First-principles data

Crystal, Symmetry, System, Method, ⁶⁹Ga quadrupolar coupling constant CQ [MHz], Voronoi spin population of the atom [electrons]
wurtzite GaN, P63mc, "Re on Ga's site, charge +1, spin 1/2, about Cs symmetry, nucleus: Ga with 4 N at 1.92 to 2.00 Å, 3.1 Å from the atom with the most spin, mean of 4 alike", r2SCAN on HSE06 geometries, 19.3, 0.012